Simulation summary

| Formula | Symmetry | System | Method | Result |
|---|---|---|---|---|
| Hf3TiO8 | P-4m2 | - | SevenNet-0 (machine-learned potential) | formation enthalpy -3.36 eV per atom |
| TaW2SiGe5 | Cm | - | PET-MAD-S 1.6 (machine-learned potential) | atomic volume 15.1 Å³ per atom |
| TiSi3O8 | P-4m2, tetragonal | uniaxial strain ε = +2% along [001] | r2SCAN | atomic volume 18.6 Å³ per atom |
| γ-Si3N4 | Fd-3m | - | non-SCC DFTB (tight binding) | total-energy difference E − E_I-43d 708.5 meV per atom |